First-principles data

1. Lu2CaO4 [Cmcm], silver substituting for calcium (AgCa), 1 of 4 replaced: PBE0-1/3 calculated widest gap near the Fermi level 3.068 eV, calculated gap between filled and empty levels 2.991 eV, net spin moment of the cell 1 μB, largest spin moment on one atom 0.433 μB
2. Pt7Cu [Fm-3m], Pd substituting for Cu, 1 in 4: r2SCAN (remark: doubtful) substitution energy 0.63 eV